DFT results

- GaZn₂Hf₃ [P3̄m1]: PET-OMat-S (machine-learned potential) (remark: without LO-TO splitting) top optical phonon 192 cm-1
- Zn₃HfCd₂ [P4/mmm]: DFT-HSE06 (remark: without LO-TO splitting) top optical phonon 166 cm-1
- rhombohedral FeBiO₃, (101̄0) in-plane biaxial strain of -1%: DFT-r2SCAN (remark: without LO-TO splitting) top optical phonon 635 cm-1; vs measured: unstrained FeBiO3 (R3c): highest zone-centre phonon 598.84 cm⁻¹ (E mode, highest Raman-active mode)
- SnZnCu₂O₄ [C2/m]: DFT-r2SCAN (remark: without LO-TO splitting) top optical phonon 688 cm-1